Calculated properties

| compound | symmetry | theory | remark | Zn5In2S8–Cd5In2S8 mixing energy (I-4m2 endmembers as reference) [meV/atom] |
|---|---|---|---|---|
| Cd2In2S8Zn3 | F222, no. 22 | HSE | doubtful: it includes the strain energy of another functional's geometry | 7.108 |